DFT results

We ran DFT-r2SCAN on PbPd (P63/mmc, hexagonal) and found that its bulk modulus is 93 GPa. When ordered AlSb0.25As0.75 (Pmn21, orthorhombic) is calculated with r2SCAN+rVV10, the bulk modulus is 71 GPa. When Be2CuNi (Fm-3m, cubic) is calculated with DFT-r2SCAN, the bulk modulus is 174 GPa. When CoMnCr4O8 (F-43m) is calculated with r2SCAN+U, the bulk modulus is 192 GPa. We ran DFT-r2SCAN on MgNiTe (F-43m) and found that its bulk modulus is 88 GPa. When AlTiBO5 (Pnnm) is calculated with r2SCAN+U, the bulk modulus is 170 GPa. We ran DFT-r2SCAN on Mo4RhCr3Cu6O24 (R-3, rhombohedral) and found that its bulk modulus is 224 GPa. We ran DFT-r2SCAN on Co2VTaSi2 (Pmn21, orthorhombic) and found that its bulk modulus is 220 GPa. When ZrBeDy3S7 (P63, hexagonal) is calculated with r2SCAN+rVV10, the bulk modulus is 40 GPa. We ran DFT-r2SCAN on Ga5MgO8 (P4332, cubic) and found that its bulk modulus is 190 GPa. When beta-BiAgSe2 is calculated with r2SCAN+rVV10, the bulk modulus is 66 GPa. We ran DFT-r2SCAN on Cu3LaSr2O7 (Pmmm, orthorhombic) and found that its bulk modulus is 133 GPa. We ran r2SCAN+U on Rh2GaFe2LiO8 (P212121, orthorhombic) and found that its bulk modulus is 185 GPa. We ran DFT-r2SCAN on IrBi6O12 (R-3, rhombohedral) and found that its bulk modulus is 76 GPa. When Zr5Ti3Tc (R3) is calculated with DFT-r2SCAN, the bulk modulus is 100 GPa. When Li6Cd5SnSb4 (I-4) is calculated with r2SCAN+rVV10, the bulk modulus is 39 GPa.